δ-MoN in P63mc, -2.4% biaxial strain in the (0001) plane by GGA-PBE -> strain normal to the (0001) plane 1.499 %
Ti2NbN3 in I4/mmm, +1.5% biaxial strain in the (001) plane by LDA -> volume 9.8 Å³ per atom
SrCaAsI in Pmm2, on the lattice of SrCaPI by GGA-PBEsol (remark: without LO-TO splitting) -> highest zone-center phonon frequency 254 cm⁻¹
CdZn$_{3}$S$_{2}$Se$_{2}$ in P3m1, ε$_{biax}$ = -1.2% in the (0001) plane by WC -> volume 21.7 Å³ per atom
Bi$_{2}$CoFeO$_{6}$ in R3 by GGA-PBEsol (remark: doubtful: the gap is so narrow that the bands may be inverted) -> mean electron effective mass 1.24 electron masses
CuNiSn in I4/mmm by GGA-PBE -> calculated band gap 0.00 eV
yttrium niobate in P$\bar{4}$m2 by GGA-PBEsol (remark: without LO-TO splitting) -> highest zone-center phonon frequency 648 cm⁻¹ [experimental value: YNbO4 (M fergusonite (monoclinic), C2/c): highest zone-centre phonon 832 cm⁻¹ (Raman-active modes only, Raman spectroscopy)]
GeO2 in Pccn, +4.5% biaxial strain in the (001) plane by HSE06@PBE -> calculated band gap 4.63 eV [experimental value: unstrained GeO2 (rutile, P42/mnm): band gap 4.68 eV]